Re diffusion along the Σ5 (210)[001] symmetric tilt grain boundary in bcc Mo / RPBE (remark: the same calculation in r2SCAN missed its lab check; may depend on the cell's width) / relative energy of the substitutional Re–vacancy pair on Mo sites, referenced to the most stable Re state there: 0.47 eV